DFT results

Within HISS, the (101) surface of Nb5W4Mo (space group P4/mmm) (12.6 Å film) is found to have a calculated VBM–CBM gap of 0.00 eV.